DFT results

According to r2SCAN+rVV10, the reaction Mg-O + H2O → Mg-OH + H-O of one molecule with one Mg-O bond in amorphous MgSiO3 (at one 1.99 Å bond picked as typical, with the attacked Mg bonded to 5 O, and the leaving O to 1 Si and 2 Mg at angles of 121° and 145° to the bond, with the molecule beside it, before it reacts) (remark: a learned potential made the glass; other bonds change too) has a Bader charge of the attacked Mg of 1.71 e, a Bader charge of the leaving O of -1.62 e, a Bader charge of the molecule's O of -1.35 e and a Bader charge of the transferred H of 0.66 e.